DFT results

1. dissociation of gas-phase AlH₂(SH)⁺ into AlH(SH)⁺ and H: ωB97M-V//ωB97X-D3(BJ) (remark: not checked against measurements) energy of dissociation at 0 K 0.92 eV
2. B3-type Zn₀.₆₇Mg₀.₃₃O:Ge with cation-site occupancies of 2.08% Ge and 2.08% compensating vacancies, stress-free, one quasi-random Zn30Mg16GeO48 cell: r2SCAN+rVV10 (remark: not checked against measurements) energy difference from the wurtzite phase, E − E_wurtzite 31.1 meV per formula unit
3. dissociation of adsorbed SiFI into SiI* and F* on Si-terminated t-WSi₂(112) (tetragonal): rev-vdW-DF2 (remark: this method missed its lab check) reaction barrier measured from the adsorbed reactant 0.72 eV
4. clean Mo(110), Cl atom (in Cl3Mo; bonded to Mo, and to 3 Mo of the surface) of the adsorbed product of the step MoCl4* → MoCl3* + Cl* (earlier: MoCl5 dissociates at its bond to Cl), coverage 0.89 per nm²: r2SCAN ΔSCF on r2SCAN+rVV10 geometries (remark: not checked against measurements; the product may have lower forms) Cl 2p3/2 core-level shift (CLS) from Cl bound to H in gas-phase HCl after conversion to the vacuum scale by adding the adsorbate-free surface's work function -3.19 eV, Cl 2p3/2 XPS shift due to initial-state effects, relative to H-bound Cl in HCl vapor, after adding the work function of the surface without adsorbate 1.18 eV, final-state contribution to the Cl 2p3/2 core-level shift relative to Cl bonded to H in gas-phase HCl, with the work function of the adsorbate-free surface added -4.37 eV